Within r2SCAN+D4, a neutral Zn monovacancy (V(Zn)) in Zn2CuP2O8 (#2) (26-atom cell) is found to have a M_tot per cell of 0.000 μB and a largest on-site spin moment of 0.000 μB.
A Ge atom occupying an Al lattice site (Ge(Al)) (next to 8 Al and 4 V) in Al6VTa (#123) (4.17% Ge) was studied in mBEEF, where its DOS near EF (about ±0.4 eV) equals 0.236 states/eV per atom.